Simulation summary

At the r2SCAN meta-GGA level, Sr23O22(O2)2 (Pmmm) shows an average volume per atom of 17.4 Å3/atom.

At the r²SCAN+rVV10 level, Hf3TiGe7TcF32 (Cm) shows an average volume per atom of 14.9 Å3/atom.